pristine Au(111), surface Au atom (bonded to 9 Au, and to Ti of the adsorbate; level with the adsorbate-free surface's top heavy atom; one of 3 alike) beside the adsorbed product of the step TiCl4 → TiCl3* + Cl*, adsorbed at an areal density of 0.86/nm² | r²SCAN on r²SCAN+rVV10 geometries (remark: the real surface's full reconstruction is left out; the product may have lower forms) | Bader charge of Au (ground state) -0.14 e | Bader charge of Au (with the core hole, counting its charge) 0.17 e | range of the initial-state Au 4f7/2 shifts over the like atoms (highest less lowest) 0.17 eV